DFT results

Sc<sub>5</sub>HfZn<sub>6</sub> (Cmmm), (010)-oriented surface, 20.9 Å film
functional: GGA-PBEsol
specific surface energy: 1.49 J/m2

AgIn<sub>4</sub> (I4/mmm), (110)-oriented surface, 4.6 Å film
functional: WC
specific surface energy: 0.64 J/m2

CsSnFBr<sub>2</sub> (P2<sub>1</sub>/m), (010)-oriented surface, 6.6 Å film
functional: PET-MAD-S 1.6 (machine-learned potential)
specific surface energy: 0.22 J/m2

Mg2Pd2In3 (C2/m), (110) surface, 7.8 Å film
functional: SCAN+rVV10
remark: doubtful: it includes the strain energy of another functional's geometry
specific surface energy: 0.95 J/m2

TiGa (I4<sub>1</sub>/amd), (001)-oriented surface, 19.2 Å film
functional: LDA
remark: doubtful: it includes the strain energy of another functional's geometry
specific surface energy: 1.60 J/m2

D1a MoNi<sub>4</sub>, (100)-oriented surface, 8.5 Å film
functional: HSE
remark: doubtful: it includes the strain energy of another functional's geometry
specific surface energy: 2.98 J/m2

Hf2S3 (C2/m), (010) surface, 5.3 Å film
functional: HSE03
remark: doubtful: it includes the strain energy of another functional's geometry
specific surface energy: 0.62 J/m2

InAuAs<sub>2</sub> (C2/m), (010)-oriented surface, 5.5 Å film
functional: rMS-RPBEl
remark: doubtful: it includes the strain energy of another functional's geometry
specific surface energy: 0.65 J/m2